Simulation summary

Formula & System & Functional & Remark & Result \\
\hline
polar orthorhombic (Pca21) Hf0.5Zr0.5O2 with Gd on 12.5% of the cation sites and Ta on 12.5% of the cation sites & stress-free, one quasi-random Hf12Zr12Gd4Ta4O64 cell, single domain, axis 1 the long one and 3 along the polarization as counted from fluorite & PBEsol & not checked against measurements & piezoelectric strain coefficient d$_{33}$ -3.0 pm/V; piezoelectric strain coefficient d$_{31}$ -3.8 pm/V; piezoelectric strain coefficient d$_{32}$ -2.1 pm/V; piezoelectric strain coefficient d$_{15}$ -3.5 pm/V; piezoelectric strain coefficient d$_{24}$ 9.8 pm/V; effective thin-film piezoelectric constant d33,f, clamped in plane, along c -4.90 pm/V \\
Sm-doped polar orthorhombic Hf$_{0.5}$Zr$_{0.5}$O$_{2}$ (Pca2₁) with Sm on 18.8% of cation sites and charge-compensating vacancies on 4.69% of O sites & at zero stress, single quasirandom Hf$_{13}$Zr$_{13}$Sm$_{6}$O$_{61}$ supercell without domain walls, tensor axes: 1 long axis, 3 along P (P = 0 in fluorite) & r2SCAN & not checked against measurements; the polar phase is strongly distorted; a more distorted form of the stress-free polar phase is lower & piezoelectric strain coefficient d$_{33}$ -1.5 pm/V; piezoelectric strain coefficient d$_{31}$ 1.4 pm/V; piezoelectric strain coefficient d$_{32}$ -1.4 pm/V; piezoelectric strain coefficient d$_{15}$ 0.4 pm/V; piezoelectric strain coefficient d$_{24}$ 10.9 pm/V; effective thin-film piezoelectric constant d33,f, clamped in plane, along c -1.65 pm/V \\
wurtzite ZnO with Li on 8.33% of the cation sites and Sc on 8.33% of the cation sites & stress-free, one quasi-random Zn40Li4Sc4O48 cell, single domain & PBEsol & the same calculation in r2SCAN+rVV10 missed its lab check & piezoelectric strain coefficient d$_{33}$ 16.8 pm/V; piezoelectric strain coefficient d$_{31}$ -7.6 pm/V; piezoelectric strain coefficient d$_{15}$ -12.3 pm/V; effective thin-film piezoelectric constant d33,f, clamped in plane, along c 7.74 pm/V \\
wurtzite ZnO with Si on 2.08% of the cation sites and compensating vacancies on 2.08% of the cation sites & stress-free, one quasi-random Zn46SiO48 cell, single domain & HSE06 & the same calculation in r2SCAN+rVV10 missed its lab check & piezoelectric strain coefficient d$_{33}$ 10.2 pm/V; piezoelectric strain coefficient d$_{31}$ -5.0 pm/V; piezoelectric strain coefficient d$_{15}$ -10.0 pm/V; effective thin-film piezoelectric constant d33,f, clamped in plane, along c 5.54 pm/V \\
Hf$_{0.5}$Zr$_{0.5}$O$_{2}$ (polar orthorhombic, Pca2_1) co-doped with Y on 6.25% and Ce on 3.12% of cation sites, with charge-compensating vacancies on 1.56% of the O sublattice & at zero stress, single quasirandom Zr$_{15}$Hf$_{14}$Y$_{2}$CeO$_{63}$ supercell without domain walls, tensor axes: 1 long axis, 3 along P (P = 0 in fluorite) & r2SCAN+rVV10 & not checked against measurements & piezoelectric strain coefficient d$_{33}$ -2.4 pm/V; piezoelectric strain coefficient d$_{31}$ -1.3 pm/V; piezoelectric strain coefficient d$_{32}$ -2.9 pm/V; piezoelectric strain coefficient d$_{15}$ -1.6 pm/V; piezoelectric strain coefficient d$_{24}$ 7.8 pm/V; effective thin-film piezoelectric constant d33,f, clamped in plane, along c -3.76 pm/V \\
wurtzite GaN with Mg on 6.25% of the cation sites and compensating vacancies on 2.08% of the N sites & cell and ions relaxed to zero stress, one Ga$_{45}$Mg$_{3}$N$_{47}$ SQS cell, single ferroelectric domain & PBEsol & the same calculation in r2SCAN+rVV10 missed its lab check & piezoelectric strain coefficient d$_{33}$ 3.3 pm/V; piezoelectric strain coefficient d$_{31}$ -1.8 pm/V; piezoelectric strain coefficient d$_{15}$ -3.8 pm/V; effective thin-film piezoelectric constant d33,f, clamped in plane, along c 2.38 pm/V \\
wurtzite ZnO with Li on 8.33% of the cation sites and B on 8.33% of the cation sites & stress-free, one quasi-random Zn40Li4B4O48 cell, single domain & LDA & the same calculation in r2SCAN+rVV10 missed its lab check & piezoelectric strain coefficient d$_{33}$ 12.2 pm/V; piezoelectric strain coefficient d$_{31}$ -5.6 pm/V; piezoelectric strain coefficient d$_{15}$ -12.0 pm/V; effective thin-film piezoelectric constant d33,f, clamped in plane, along c 7.09 pm/V \\
polar orthorhombic (Pca21) Hf0.5Zr0.5O2 with N on 1.56% of the anion sites and F on 1.56% of the anion sites & at zero stress, single quasirandom Hf$_{16}$Zr$_{16}$O$_{62}$NF supercell without domain walls, tensor axes: 1 long axis, 3 along P (P = 0 in fluorite) & r2SCAN+rVV10 & not checked against measurements & piezoelectric strain coefficient d$_{33}$ -2.0 pm/V; piezoelectric strain coefficient d$_{31}$ -2.4 pm/V; piezoelectric strain coefficient d$_{32}$ -2.4 pm/V; piezoelectric strain coefficient d$_{15}$ -2.6 pm/V; piezoelectric strain coefficient d$_{24}$ 7.1 pm/V; effective thin-film piezoelectric constant d33,f, clamped in plane, along c -3.47 pm/V \\
Li and Sc co-doped wurtzite ZnO (25% and 25% of cation sites, respectively) & cell and ions relaxed to zero stress, one Zn$_{24}$Li$_{12}$Sc$_{12}$O$_{48}$ SQS cell, single ferroelectric domain & PBEsol & the same calculation in r2SCAN+rVV10 missed its lab check; uncertain, as one strain is very soft & piezoelectric strain coefficient d$_{33}$ 106.6 pm/V; piezoelectric strain coefficient d$_{31}$ -43.3 pm/V; piezoelectric strain coefficient d$_{15}$ -5.7 pm/V \\
Gd-doped polar orthorhombic HfO$_{2}$ (Pca2₁) with Gd on 12.5% of cation sites and charge-compensating vacancies on 3.12% of O sites & at zero stress, single quasirandom Hf$_{28}$Gd$_{4}$O$_{62}$ supercell without domain walls, tensor axes: 1 long axis, 3 along P (P = 0 in fluorite) & LDA & not checked against measurements & piezoelectric strain coefficient d$_{33}$ -1.9 pm/V; piezoelectric strain coefficient d$_{31}$ 2.8 pm/V; piezoelectric strain coefficient d$_{32}$ -3.0 pm/V; piezoelectric strain coefficient d$_{15}$ 5.4 pm/V; piezoelectric strain coefficient d$_{24}$ 10.4 pm/V; effective thin-film piezoelectric constant d33,f, clamped in plane, along c -2.09 pm/V \\
polar orthorhombic HfO$_{2}$ (No. 29) with 6.25% of the anions replaced by N and 3.12% of the O sites vacant to balance charge & zero stress, Hf$_{32}$O$_{58}$N$_{4}$ supercell, single domain, axis 1 ∥ long axis, axis 3 ∥ P (fluorite reference) & LDA & not checked against measurements & piezoelectric strain coefficient d$_{33}$ -0.4 pm/V; piezoelectric strain coefficient d$_{31}$ 2.5 pm/V; piezoelectric strain coefficient d$_{32}$ -2.6 pm/V; piezoelectric strain coefficient d$_{15}$ 0.2 pm/V; piezoelectric strain coefficient d$_{24}$ 14.9 pm/V; effective thin-film piezoelectric constant d33,f, clamped in plane, along c -0.54 pm/V \\
polar orthorhombic (Pca21) HfO$_{2}$ with V on 6.25% of the cation sites and N on 3.12% of the anion sites & at zero stress, single quasirandom Hf$_{30}$V$_{2}$O$_{62}$N$_{2}$ supercell without domain walls, tensor axes: 1 long axis, 3 along P (P = 0 in fluorite) & LDA & not checked against measurements & piezoelectric strain coefficient d$_{33}$ -3.0 pm/V; piezoelectric strain coefficient d$_{31}$ -4.8 pm/V; piezoelectric strain coefficient d$_{32}$ -2.3 pm/V; piezoelectric strain coefficient d$_{15}$ -5.2 pm/V; piezoelectric strain coefficient d$_{24}$ 7.1 pm/V; effective thin-film piezoelectric constant d33,f, clamped in plane, along c -5.07 pm/V \\
Mg and Ge co-doped wurtzite GaN (16.7% and 16.7% of cation sites, respectively) & cell and ions relaxed to zero stress, one Ga$_{32}$Mg$_{8}$Ge$_{8}$N$_{48}$ SQS cell, single ferroelectric domain & r2SCAN+rVV10 & this method missed its lab check & piezoelectric strain coefficient d$_{33}$ 3.4 pm/V; piezoelectric strain coefficient d$_{31}$ -1.7 pm/V; piezoelectric strain coefficient d$_{15}$ -3.4 pm/V; effective thin-film piezoelectric constant d33,f, clamped in plane, along c 2.52 pm/V \\
wz-GaN with a cation-site Dy concentration of 16.7% & cell and ions relaxed to zero stress, one Ga$_{40}$Dy$_{8}$N$_{48}$ SQS cell, single ferroelectric domain & HSE06 & the same calculation in r2SCAN+rVV10 missed its lab check & piezoelectric strain coefficient d$_{33}$ 6.7 pm/V; piezoelectric strain coefficient d$_{31}$ -3.0 pm/V; piezoelectric strain coefficient d$_{15}$ -3.9 pm/V; effective thin-film piezoelectric constant d33,f, clamped in plane, along c 4.31 pm/V \\
wurtzite ZnO with Be on 16.7% of the cation sites & stress-free, one quasi-random Zn40Be8O48 cell, single domain & PBEsol & the same calculation in r2SCAN+rVV10 missed its lab check & piezoelectric strain coefficient d$_{33}$ 9.0 pm/V; piezoelectric strain coefficient d$_{31}$ -4.6 pm/V; piezoelectric strain coefficient d$_{15}$ -10.1 pm/V; effective thin-film piezoelectric constant d33,f, clamped in plane, along c 4.77 pm/V \\
wz-GaN with a cation-site Gd concentration of 8.33% & cell and ions relaxed to zero stress, one Ga$_{44}$Gd$_{4}$N$_{48}$ SQS cell, single ferroelectric domain & PBEsol & the same calculation in r2SCAN+rVV10 missed its lab check & piezoelectric strain coefficient d$_{33}$ 4.7 pm/V; piezoelectric strain coefficient d$_{31}$ -2.3 pm/V; piezoelectric strain coefficient d$_{15}$ -3.7 pm/V; effective thin-film piezoelectric constant d33,f, clamped in plane, along c 3.24 pm/V \\
Hf$_{0.5}$Zr$_{0.5}$O$_{2}$ (polar orthorhombic, Pca2_1) co-doped with Al on 6.25% and Y on 6.25% of cation sites, with charge-compensating vacancies on 3.12% of the O sublattice & at zero stress, single quasirandom Hf$_{14}$Zr$_{14}$Al$_{2}$Y$_{2}$O$_{62}$ supercell without domain walls, tensor axes: 1 long axis, 3 along P (P = 0 in fluorite) & PBEsol & not checked against measurements; uncertain, as one strain is very soft & piezoelectric strain coefficient d$_{33}$ -4.8 pm/V; piezoelectric strain coefficient d$_{31}$ -0.7 pm/V; piezoelectric strain coefficient d$_{32}$ -2.3 pm/V; piezoelectric strain coefficient d$_{15}$ -6.7 pm/V; piezoelectric strain coefficient d$_{24}$ 21.2 pm/V \\
wz-Al$_{0.67}$Sc$_{0.33}$N with a cation-site Y concentration of 16.7% & cell and ions relaxed to zero stress, one Al$_{24}$Sc$_{16}$Y$_{8}$N$_{48}$ SQS cell, single ferroelectric domain & PBEsol & the same calculation in r2SCAN+rVV10 missed its lab check & piezoelectric strain coefficient d$_{33}$ 59.5 pm/V; piezoelectric strain coefficient d$_{31}$ -21.5 pm/V; piezoelectric strain coefficient d$_{15}$ -2.5 pm/V; effective thin-film piezoelectric constant d33,f, clamped in plane, along c 21.82 pm/V \\
Pca2₁ ZrO$_{2}$ with 3.12% C on the cation sites & at zero stress, single quasirandom Zr$_{31}$CO$_{64}$ supercell without domain walls, tensor axes: 1 long axis, 3 along P (P = 0 in fluorite) & PBEsol & not checked against measurements & piezoelectric strain coefficient d$_{33}$ -1.6 pm/V; piezoelectric strain coefficient d$_{31}$ -2.3 pm/V; piezoelectric strain coefficient d$_{32}$ -2.9 pm/V; piezoelectric strain coefficient d$_{15}$ -3.0 pm/V; piezoelectric strain coefficient d$_{24}$ 8.6 pm/V; effective thin-film piezoelectric constant d33,f, clamped in plane, along c -3.30 pm/V \\
arsenic-substituted Al$_{0.67}$Sc$_{0.33}$N in the wurtzite structure at an anion-site concentration of 4.17% & cell and ions relaxed to zero stress, one Al$_{32}$Sc$_{16}$N$_{46}$As$_{2}$ SQS cell, single ferroelectric domain & LDA & the same calculation in r2SCAN+rVV10 missed its lab check & piezoelectric strain coefficient d$_{33}$ 16.5 pm/V; piezoelectric strain coefficient d$_{31}$ -6.0 pm/V; piezoelectric strain coefficient d$_{15}$ -3.2 pm/V; effective thin-film piezoelectric constant d33,f, clamped in plane, along c 9.85 pm/V \\
Y/Nb co-substituted Pca2₁ ZrO$_{2}$ (Y on 12.5% of cation sites, Nb on 12.5% of cation sites) & at zero stress, single quasirandom Zr$_{24}$Y$_{4}$Nb$_{4}$O$_{64}$ supercell without domain walls, tensor axes: 1 long axis, 3 along P (P = 0 in fluorite) & LDA & not checked against measurements & piezoelectric strain coefficient d$_{33}$ -4.2 pm/V; piezoelectric strain coefficient d$_{31}$ -1.5 pm/V; piezoelectric strain coefficient d$_{32}$ -2.7 pm/V; piezoelectric strain coefficient d$_{15}$ -2.4 pm/V; piezoelectric strain coefficient d$_{24}$ 10.6 pm/V; effective thin-film piezoelectric constant d33,f, clamped in plane, along c -5.75 pm/V \\
Nd-doped polar orthorhombic ZrO$_{2}$ (Pca2₁) with Nd on 6.25% of cation sites and charge-compensating vacancies on 1.56% of O sites & at zero stress, single quasirandom Zr$_{30}$Nd$_{2}$O$_{63}$ supercell without domain walls, tensor axes: 1 long axis, 3 along P (P = 0 in fluorite) & HSE06 & not checked against measurements & piezoelectric strain coefficient d$_{33}$ -1.8 pm/V; piezoelectric strain coefficient d$_{31}$ -4.2 pm/V; piezoelectric strain coefficient d$_{32}$ -2.8 pm/V; piezoelectric strain coefficient d$_{15}$ -5.0 pm/V; piezoelectric strain coefficient d$_{24}$ 7.3 pm/V; effective thin-film piezoelectric constant d33,f, clamped in plane, along c -3.82 pm/V \\
wz-AlN with a cation-site Er concentration of 8.33% & cell and ions relaxed to zero stress, one Al$_{44}$Er$_{4}$N$_{48}$ SQS cell, single ferroelectric domain & r2SCAN+rVV10 & this method missed its lab check & piezoelectric strain coefficient d$_{33}$ 7.2 pm/V; piezoelectric strain coefficient d$_{31}$ -3.0 pm/V; piezoelectric strain coefficient d$_{15}$ -2.9 pm/V; effective thin-film piezoelectric constant d33,f, clamped in plane, along c 5.12 pm/V \\
Zn and Ti co-doped wurtzite AlN (4.17% and 4.17% of cation sites, respectively) & cell and ions relaxed to zero stress, one Al$_{44}$Zn$_{2}$Ti$_{2}$N$_{48}$ SQS cell, single ferroelectric domain & PBEsol & the same calculation in r2SCAN+rVV10 missed its lab check & piezoelectric strain coefficient d$_{33}$ 6.7 pm/V; piezoelectric strain coefficient d$_{31}$ -2.7 pm/V; piezoelectric strain coefficient d$_{15}$ -3.0 pm/V; effective thin-film piezoelectric constant d33,f, clamped in plane, along c 4.89 pm/V \\